Calculated properties

[r2SCAN meta-GGA] ILiO₄ [#88] (remark: doubtful: it includes the strain energy of another functional's geometry): formation energy = -0.74 eV/atom
[DFT (PBEsol)] alpha-Zn3P2 [P42/nmc]: formation energy = -0.17 eV/atom [experiment: formation enthalpy -165.3 kJ/mol (298 K)]